Calculated properties

SrSnS2 [Cm]; HSEsol; computed minimum direct band gap 0.813 eV